Sc2GeSe4 (R3m, rhombohedral), point defect V_Se[0] (site 1 of 4), 28-atom host supercell, chemical potentials taken from the elemental phases by MACE-MPA-0 (machine-learned potential) (remark: doubtful: it includes the strain energy of another functional's geometry) -> defect formation energy 1.8 eV